Calculated properties

Task: estimate the HSE06 result for K9Hg5TlTe5 in I-4.
Answer: calculated band gap 1.95 eV

Task: estimate the r²SCAN result for Hf2Te in P4/nmm.
Answer: calculated band gap 0.00 eV

Q: What does HSE06 give for Er2SiO5 in C2/c (remark: 4f levels left out)?
A: The calculated band gap is 5.93 eV.

Task: estimate the r²SCAN result for LiNbO3-type SnMgO3.
Answer: calculated band gap 3.17 eV
Measurements on SnMgO3 (phase not stated) find an optical gap of 3.38 eV (film, direct allowed, spray-deposited from 1:1 Mg:Sn solution, annealed at 500 C, Tauc plot).

Task: estimate the HSE06 result for Hg6MoAs7P7 in R3.
Answer: calculated band gap 0.39 eV

Q: What does HSE06 give for Bi2Mo3O12 in Pba2?
A: The calculated band gap is 4.56 eV.
Experimentally, Bi2Mo3O12 (P21/c) has a band gap of 2.88 eV.

Q: What does HSE06 give for ordered LiSrSc0.5Ga0.5N2 in P21?
A: The calculated band gap is 3.22 eV.

Task: estimate the G0W0 with spin-orbit coupling result for BiBa3O5 in C2/m.
Answer: calculated band gap 0.98 eV